Computed values

* RaGe2O5 (space group Cmce): HSE06 average volume per atom 13 Å³ per atom
* Sc6MnSb2 (space group P-62m), (11-20) surface: r²SCAN surface formation energy 1.1 J/m²
* RbNa2P (space group Pmmn): r2SCAN+rVV10 average volume per atom 29 Å³ per atom
* Ba3GeO4 (space group Pmn21), (1 1 0) facet: r²SCAN (remark: perhaps lowered by a distortion) surface formation energy 0.5 J/m²